Au1 Pd1 Ti2 (Fm3̄m) / PBEsol (remark: doubtful: the cell is unstable against strain in DFT) / elastic constant C11: 139.9 GPa / elastic constant C12: 178.5 GPa / elastic constant C44: 42.80 GPa
Hg1 S1 Se1 Te1 (C2/m) / HSE06+D3 / Se–neighbour distance averaged over the 3 closest atoms: 2.685 angstrom / S–neighbour distance averaged over the 3 closest atoms: 2.590 angstrom
YHBrI (R3m) / HSE06+D3(BJ) / calculated direct band gap: 4.228 eV / harmonic mean of the directional hole effective masses: 0.870 m0 / Voigt–Reuss–Hill shear modulus: 20.94 GPa / Young's modulus (Voigt–Reuss–Hill average): 51.76 GPa / elastic constant C11: 101.9 GPa / elastic constant C12: 22.16 GPa
La1 Na1 Te2 (R3̄m) / r2SCAN / volume per atom: 34.9 Å^3/atom
GeSi5 (P3m1) / PET-MAD-S 1.6 (machine-learned potential) / volume per atom: 20.6 Å^3/atom
Ba1 Cu4 Mg4 Sr1 (Cmmm) / r2SCAN / volume per atom: 22.8 Å^3/atom
Ru2CuNi (Pmm2) / MACE-MPA-0 (machine-learned potential) / volume per atom: 12.8 Å^3/atom
Ag1 C1 N1 S1 (Pnnm) / PBEsol / lowest optical-branch frequency at the BZ center (negative for an imaginary mode): 19.34 1/cm